Calculated properties

Formula & Space group & Theory & Theoretical Eg (direct) [eV] \\
\hline
β-SrCN2 & R-3m & hybrid DFT (HSE06) & 5.36 \\